Computed values

According to the study of doping limits (r2SCAN, against HSE06's band edges), ordered Ba₀.₂₅Sr₀.₇₅TiO₃ (Im3̄m) has a p-type pinning energy relative to the VBM of 1.06 eV and an n-type doping limit below the conduction band minimum of -1.20 eV. At the r2SCAN meta-GGA level, RhVO4 (Cc) shows a total magnetic moment per atom of 0.00 μ_B/atom. According to r2SCAN meta-GGA, BaHfN2 (P4/nmm) has a crystallographic density D_x of 7.97 g/cc and an E_coh of 6.07 eV/atom. According to r2SCAN meta-GGA, La₂HfRuO₆ (P2₁/c) has a K_0 of 180 GPa. According to r2SCAN+rVV10, Li₂VF₆ (R3̄) has a crystallographic density D_x of 3.13 g/cc, an energy above the convex hull of competing phases of 69 meV per atom and an E_coh of 4.67 eV/atom. According to r2SCAN meta-GGA, the (10-16) surface of Co4SiSb2 (P63/mmc) has an E_surf of 1.39 J/m². At the HSE06+D3 level, ordered ScGa₀.₅Al₀.₅S₃ (R3m) shows a total magnetic moment per atom of 0.00 μ_B/atom. At the r2SCAN+rVV10 level, CaAl₂As₂ (P6₃/mmc) shows a crystallographic density D_x of 3.52 g/cc, an energy above the convex hull of competing phases of 32 meV per atom and an E_coh of 3.99 eV/atom.